Crystal  Space group  Case  Functional  Remark  Result  experiment
YI3  -  sheet  DFT (r2SCAN)  -  ionization energy 6.9 eV  -
Pt7Cu2  P-31m, no. 162  point defect Ag_Cu, substitution level 1/6  hybrid DFT (HSE06)  -  electronic density of states near the Fermi level (within about 0.4 eV) 0.673 states/eV per atom  -
(11-20) KIBr2 surface  R-3m, no. 166  7.9 Å thick film  hybrid DFT (HSE06)  -  calculated energy gap 2.9 eV  -
Hf2ZrS3Se3  P31m, no. 157  point defect Cu_i (q = 0), cell size N_atoms = 27  MGGAC  doubtful  net magnetic moment of the simulation cell (spin only) 0.434 Bohr magnetons; maximum site-projected spin moment 0.046 Bohr magnetons  -
Ni8InSn2  Immm, no. 71  -  DFT (r2SCAN)  -  lattice constant a 3.650 Å; lattice parameter b 7.335 Å; lattice parameter c 11.02 Å  -
Ta3Mo4  I4/mmm, no. 139  -  DFT (r2SCAN)  -  volume 17 A^3/atom  -
MgMn2P2O8F2  P-1, no. 2  point defect v_Mn (q = 0) (site 1 of 2), cell size N_atoms = 30  PBEsol+DMFT  -  largest long-lived d-shell local moment in the paramagnetic state 2.977 Bohr magnetons; max. d-shell μ_inst 3.141 Bohr magnetons  -
Y4PtGa12  Im-3m  Sn substituting for Ga (12-fold site), 1 in 24  DFT (r2SCAN)  doubtful  electronic density of states near the Fermi level (within about 0.4 eV) 0.275 states/eV per atom  -
Rb2NiBr5  I4mm  (100) surface, 7.4 Å film  HISS  -  ionization energy 7.4 eV  -
Zn3Mo2O9  P21/m  Hf substituting for Mo (site 2 of 2), 1 in 4  DFT (r2SCAN)  -  average of the 4 shortest interatomic distances from the doping site 1.943 Å; per-atom volume change ΔV/V_0 0.308 %  -
AuAg4Sn  Amm2  -  hybrid DFT (HSE06)  doubtful: it includes the strain energy of another functional's geometry  formation energy from the elements 0.0 eV atom⁻¹  -
NiAl  P3m1  (11-20) surface, 5.4 Å film  MACE-MPA-0 (machine-learned potential)  -  surface energy σ 1.5 J/m2  -
Zr4NiSn  P4/mcc, no. 124  point defect v_Sn (q = 0), cell size N_atoms = 24  r2SCAN-L  -  electronic density of states near the Fermi level (within about 0.4 eV) 1.264 states/eV per atom  -
(11-20) NiCuAl3 surface  R3m, no. 160  6.9 Å thick film  hybrid DFT (HSE06)  doubtful  electronic density of states near the Fermi level (within about 0.2 eV) 0.328 states/eV per atom  -
MgNiO3  R-3, no. 148  point defect O_i (q = 0), cell size N_atoms = 40  HSEsol  -  calculated largest spacing between adjacent energy levels near the Fermi level 2.646 eV; calculated electronic gap between occupied and empty levels 2.646 eV  -
CoNi4Cu3  P2/m  -  DFT (r2SCAN)  -  electronic density of states near the Fermi level (within about 0.4 eV) 0.987 states/eV per atom; spin polarization near the Fermi level -60.60 %; maximum site-projected spin moment 2.059 Bohr magnetons  -
Hf2ZnC  R-3m, no. 166  -  DFT (LDA)  -  electronic density of states near the Fermi level (within about 0.4 eV) 0.410 states/eV per atom  -
Ca3Pt4Si2  C2/m  Ga substituting for Si, 1 in 6  hybrid DFT (HSE06)  -  electronic density of states near the Fermi level (within about 0.4 eV) 0.381 states/eV per atom  -
(100) Pb4SnTe5 surface  Immm, no. 71  4.5 Å thick film  HSE03  -  calculated direct band gap 1.438 eV  Pb0.8Sn0.2Te (alloy, Fm-3m): band gap 0.21 eV (300 K, p-type, electrolyte contact, near-surface region, capacitance-voltage extrapolation)
FeNiRh4S8  F-43m, no. 216  -  MACE-MPA-0 (machine-learned potential)  -  aggregate shear-wave velocity V_S 2.757 km/s; θ_D from elastic constants 361.4 K  -
ordered Rb0.5Na0.5MgP  P4mm, no. 99  point defect Sr_Rb, substitution level 1/8  DFT (PBEsol)  -  energy of substitution -0.1 eV  -
Zr5Ge3  Fmmm, no. 69  point defect Ga_Ge (9-fold site), substitution level 1/12  DFT (PBEsol)  -  energy of substitution 0.8 eV  -
(11-20) CaPtAl2 surface  R3m, no. 160  6.5 Å thick film  r2SCAN+SOC  doubtful: it includes the strain energy of another functional's geometry  surface energy σ 1.2 J/m2  -
Ti2Ta2Zn  Fmmm, no. 69  -  PBEsol+DMFT  -  largest long-lived d-shell local moment in the paramagnetic state 0.307 Bohr magnetons; max. d-shell μ_inst 1.687 Bohr magnetons; quasiparticle mass enhancement 1/Z 1.197  -
(11-20) HfIrGe surface  P6_3mc, no. 186  10.6 Å thick film  MS-B86bl  doubtful: the cells may differ in a second way, such as a distortion that only some of them made, so their differences needn't come from the stated change  work function 4.3 eV  -
Sc5RhPd4  P4/mmm  neutral Sc-on-Pd antisite (14-fold site), 40-atom cell  DFT (r2SCAN)  -  electronic density of states near the Fermi level (within about 0.4 eV) 0.685 states/eV per atom  -
Zr7TaHg8  Fmmm, no. 69  dopants on nearby sites  PET-OMat-S (machine-learned potential)  -  pair binding energy (negative = bound) -0.046 eV  -
SrAu3Sn3  Pmmn  (010) surface, 11.2 Å film  SOGGA  doubtful: it includes the strain energy of another functional's geometry  surface energy σ 0.9 J/m2  -
Co8NiB2Si4  I-42m, no. 121  point defect Ni_Co (q = 0), 30-atom supercell, referenced to the pure elements  SevenNet-l3i5 (machine-learned potential)  -  formation enthalpy -0.1 eV  -
(100) CaPtCuGa2 surface  I-4m2, no. 119  4.1 Å thick film  vdW-DF-cx  -  work function 3.5 eV  -
Ca2YAu2AgIn3  Amm2, no. 38  -  DFT (LDA)  doubtful  electronic density of states near the Fermi level (within about 0.2 eV) 0.557 states/eV per atom  -
Au3O4  P2_1/c, no. 14  -  DFT (LDA)  -  electronic density of states near the Fermi level (within about 0.4 eV) 0.388 states/eV per atom  -